Computed values

Calculations on the ligand transfer F* + BBr3 → Br* + BFBr2, which hands Br to a top Hf atom (originally bonded to 5 F and 3 O) on fluorinated monoclinic HfO2(-111), with 18.3 F per nm² (1.31 nm² cell) with rev-vdW-DF2//r2SCAN+rVV10 (remark: r2SCAN+rVV10 missed its lab check on barriers; a lower path may exist; a surface atom is also pulled from its site; the product has a lower form; the starting site has a lower form; the surface is metastable, as it has a lower form) yield an overall barrier height with desorption, max(Ej − Ei) for state j after state i of 0.73 eV.

Calculations on the etch step (*CH2)(*O)2SiF + HF(g) + H2O(g) → (*CH2)(*O)SiF2 + *OH + H2O(g) (HF breaking the Si-O back bond, with H2O as the proton's relay; CH2 in place of one of the site's O neighbours) on (101) surface of α-cristobalite SiO₂ with a single-silanol density of 4.9 nm⁻² (periodic slab with a lateral area of 1.63 nm²) with HSE06-D3(BJ)//r2SCAN+rVV10 with a CCSD(T) cluster correction (remark: r2SCAN+rVV10 missed its lab check on barriers; a better way to the gas may need less) yield an overall barrier height (greatest energy of any state above any preceding one, desorption steps included) of 1.59 eV.